{"formula": "Al3Sc", "sg": "Pm-3m", "case": "free-standing 1.18 nm thick (111) film, 5 atomic layers, with 3.5 F atoms/nm² adsorbed in an ordered layer on the top face, 300 K, current along [10-1]", "xc": "r²SCAN", "remark": "not checked against measurements", "ballistic electrical conductance per unit width with a rigid -0.2 eV shift of the Fermi level [G₀/nm]": 5.20, "ballistic electrical conductance per unit width with a rigid -0.1 eV shift of the Fermi level [G₀/nm]": 4.33, "ballistic electrical conductance per unit width with a rigid +0.1 eV shift of the Fermi level [G₀/nm]": 4.26, "ballistic electrical conductance per unit width with a rigid +0.2 eV shift of the Fermi level [G₀/nm]": 4.39}
{"formula": "Cu", "sg": "Fm-3m", "case": "substrate-free layer, 0.72 nm thick, parallel to the (100) plane, 4 atomic layers thick, top surface covered by an ordered hydrogen overlayer at 7.8 atoms nm⁻², T = 300 K, current ∥ [001]", "xc": "r²SCAN", "remark": "not checked against measurements", "ballistic conductance divided by width (Gb/W) [G₀/nm]": 5.85, "Sharvin conductance per unit cross section GSh/A [×10¹⁵ S/m²]": 0.633, "ballistic G/A as a fraction of the bulk value": 0.572, "electrical conductivity normalized to the bulk value for the same constant relaxation time": 0.364, "fraction of the adsorbate-free film's ballistic conductance along the same lattice direction": 0.565}
{"formula": "Ir", "sg": "Fm-3m", "case": "substrate-free layer, 0.44 nm thick, parallel to the (111) plane, thickness 2 ML, temperature 300 K, current direction [10-1]", "xc": "RPBE on rescaled r2SCAN geometries", "remark": "not checked against measurements", "ballistic conductance divided by width (Gb/W) [G₀/nm]": 12.4, "Sharvin conductance per unit cross section GSh/A [×10¹⁵ S/m²]": 2.14, "ballistic G/A as a fraction of the bulk value": 1.08, "electrical conductivity normalized to the bulk value for the same constant relaxation time": 0.721}
{"formula": "Rh", "sg": "Fm-3m", "case": "substrate-free layer, 0.88 nm thick, parallel to the (111) plane, thickness 4 ML, temperature 300 K, current direction [1-21]", "xc": "r²SCAN", "remark": "not checked against measurements; its moments are unsure", "ballistic electrical conductance per unit width with a rigid -0.2 eV shift of the Fermi level [G₀/nm]": 22.4, "ballistic electrical conductance per unit width with a rigid -0.1 eV shift of the Fermi level [G₀/nm]": 22.0, "ballistic electrical conductance per unit width with a rigid +0.1 eV shift of the Fermi level [G₀/nm]": 19.8, "ballistic electrical conductance per unit width with a rigid +0.2 eV shift of the Fermi level [G₀/nm]": 19.5}
{"formula": "Mo", "sg": "Im-3m", "case": "substrate-free layer, 1.12 nm thick, parallel to the (110) plane, 5 atomic layers thick, top surface covered by an ordered nitrogen overlayer at 7.1 atoms nm⁻², T = 300 K, current ∥ [001]", "xc": "PBEsol on rescaled r2SCAN geometries", "remark": "not checked against measurements", "ballistic electrical conductance per unit width with a rigid -0.2 eV shift of the Fermi level [G₀/nm]": 14.9, "ballistic electrical conductance per unit width with a rigid -0.1 eV shift of the Fermi level [G₀/nm]": 14.1, "ballistic electrical conductance per unit width with a rigid +0.1 eV shift of the Fermi level [G₀/nm]": 12.1, "ballistic electrical conductance per unit width with a rigid +0.2 eV shift of the Fermi level [G₀/nm]": 12.8}
{"formula": "MoP", "sg": "P-6m2", "case": "substrate-free layer, 0.8 nm thick, parallel to the (0001) plane, 5-atomic-layer slab, Mo termination on both surfaces, ordered H overlayer adsorbed on the upper one at a coverage of 5.5 atoms/nm², 300 K, current ∥ [1-100]", "xc": "PBEsol + non-self-consistent spin-orbit coupling on rescaled r2SCAN geometries", "remark": "not checked against measurements; functionals differ widely on its moments", "ballistic electrical conductance per unit width with a rigid -0.2 eV shift of the Fermi level [G₀/nm]": 8.07, "ballistic electrical conductance per unit width with a rigid -0.1 eV shift of the Fermi level [G₀/nm]": 8.53, "ballistic electrical conductance per unit width with a rigid +0.1 eV shift of the Fermi level [G₀/nm]": 6.70, "ballistic electrical conductance per unit width with a rigid +0.2 eV shift of the Fermi level [G₀/nm]": 6.11}
{"formula": "CoSi2", "sg": "Fm-3m", "case": "substrate-free layer, 3.07 nm thick, parallel to the (111) plane, atomic layers: 30, termination: Si on Co (both surfaces), as-cut outer layer spacing: 0.77 Å, adsorbate: O (ordered, top surface), coverage: 8.2 atoms/nm², temperature: 300 K, current direction: [10-1]", "xc": "PBEsol on rescaled r2SCAN geometries", "remark": "not checked against measurements", "ballistic electrical conductance per unit width with a rigid -0.2 eV shift of the Fermi level [G₀/nm]": 32.5, "ballistic electrical conductance per unit width with a rigid -0.1 eV shift of the Fermi level [G₀/nm]": 31.1, "ballistic electrical conductance per unit width with a rigid +0.1 eV shift of the Fermi level [G₀/nm]": 27.9, "ballistic electrical conductance per unit width with a rigid +0.2 eV shift of the Fermi level [G₀/nm]": 26.1}
{"formula": "Ag", "sg": "Fm-3m", "case": "free-standing 1.19 nm thick (111) film, 5 atomic layers, 300 K, current along [1-21]", "xc": "r²SCAN", "remark": "not checked against measurements", "ballistic conductance divided by width (Gb/W) [G₀/nm]": 13.3, "Sharvin conductance per unit cross section GSh/A [×10¹⁵ S/m²]": 0.871, "ballistic G/A as a fraction of the bulk value": 1.00, "electrical conductivity normalized to the bulk value for the same constant relaxation time": 0.976}